| compound | symmetry | theory | remark | mixing energy relative to Pb3Cd2S5 and Sn3Cd2S5 in the C2/m structure [meV per atom] |
|---|---|---|---|---|
| SnPb2Cd2S5 | Cm | r2SCAN meta-GGA | doubtful: the cell and its end members may not have kept one structure | -1.873 |